DFT results

Q: What does DFT-PBEsol give for hexagonal cobalt monosulfide (10-10) (d_slab = 14.3 Å)?
A: The work function is 5.24 eV.
Measurements on CoS (P63/mmc) find a work function of 4.21 eV (powder, UPS).

Q: What does r2SCAN+D3(BJ) give for rhombohedral Al2B4N5P (R3)?
A: The volume per atom is 11.0 Å3/atom.

Task: estimate the DFT-HSE06 result for rhombohedral MgRh4Zn3 (11-20) (R-3m) (d_slab = 10.6 Å).
Answer: density of electronic states g(E) within roughly 0.2 eV on either side of the Fermi level 0.406 states/eV per atom

Q: What does MS-B86bl give for Cl replacing O (site 3 of 3) in monoclinic Ag9Ge2O8I (C2/m) (substitution level 1/16)?
A: The density of electronic states g(E) within roughly 0.4 eV on either side of the Fermi level is 0.063 states/eV per atom.

Q: What does r2SCAN+SOC give for YScNb3C4 (Cm) (remark: doubtful: it includes the strain energy of another functional's geometry)?
A: The formation energy per atom is -0.73 eV per atom.

Task: estimate the DFT-HSE06 result for the (100) surface of Hf6FeNi (I4/mmm) (11.2 Å film) (remark: doubtful: it includes the strain energy of another functional's geometry).
Answer: surface energy per unit area 1.77 J/m²

Task: estimate the HISS result for a (0001) film of MnPt2Ni9 (about 12 Å thick ({111} on the underlying cubic axes)).
Answer: work function 4.40 eV

Task: estimate the GAM result for a neutral Si vacancy (next to 5 Si, 4 Ti and 1 W) in Ti3WSi8 (C222) (24-atom cell).
Answer: density of electronic states g(E) within roughly 0.4 eV on either side of the Fermi level 0.379 states/eV per atom

Q: What does SevenNet-0 (machine-learned potential) give for Pd substituting for Bi (site 2 of 2) in rhombohedral BaBiO3 (R-3) (1 in 8)?
A: The substitution energy is 2.39 eV.

Task: estimate the DFT-PBEsol result for cubic TiRuCoAl (F-43m) (remark: without LO-TO splitting).
Answer: highest phonon wavenumber at q = 0 (without LO–TO splitting) 342 1/cm

Q: What does r2SCAN+D3(BJ)-ATM give for orthorhombic HfRuSi (100) (Pnma) (d_slab = 6.4 Å)?
A: The density of electronic states g(E) within roughly 0.2 eV on either side of the Fermi level is 0.821 states/eV per atom.

Q: What does DFT (LDA) give for orthorhombic CuAg3Mo2Te8 (F222) (remark: doubtful: it includes the strain energy of another functional's geometry)?
A: The energy of mixing ΔE_mix (reference states: Cu2MoTe4 and Ag2MoTe4, both in space group P-42m) is 0.397 meV per atom.